DFT results

compound & method & remark & result \\
\hline
hexagonal TaB2(0001)/tetragonal BaSrTi2O6(100) [perovskite (110)] junction & r2SCAN+rVV10 & this method failed a lab check: work of separation & W_sep 2.12 J m⁻² \\
Pm-3m NbIr3(100) on Fm-3m CdO(100) & r2SCAN+rVV10 & this method failed a lab check: work of separation & W_sep 2.40 J m⁻² \\
cubic HfIr3(110)/orthorhombic ScAlN2(110) [wurtzite (10-10)] junction & r2SCAN+rVV10 & this method failed a lab check: work of separation & W_sep 3.13 J m⁻² \\
cubic AlP(111)A/rhombohedral RbHoS2(0001) junction & r2SCAN+rVV10 & - & W_sep 0.30 J m⁻²; minimum distance across the interface d_min 3.50 Å; interface dipole potential step ΔV 1.72 eV \\
hexagonal C(0001)/cubic YSb(100) junction & r2SCAN+rVV10 & - & W_sep 0.32 J m⁻²; minimum distance across the interface d_min 3.82 Å; Φ(C) − Φ(YSb) 0.14 eV \\
Zn(0001) on Co-ended CoSi(111) (FeSi structure) & r2SCAN+rVV10 & - & W_sep 2.02 J m⁻²; interfacial work of adhesion (bounded above by 2γ of the metal) 1.15 J m⁻²; contact angle 0 °; equilibrium interface separation deq 1.46 Å \\
orthorhombic InGaN2(100) [wurtzite (11-20)]/tetragonal AlInAs2(112) [zincblende (110)] junction & r2SCAN+rVV10 & - & W_sep 1.42 J m⁻²; minimum distance across the interface d_min 1.86 Å; interface dipole potential step ΔV -0.43 eV \\
monoclinic MgV2O6(10-1)/orthorhombic GeS(100) junction & r2SCAN+rVV10 & - & W_sep 0.47 J m⁻²; minimum distance across the interface d_min 2.78 Å; interface dipole potential step ΔV 0.36 eV \\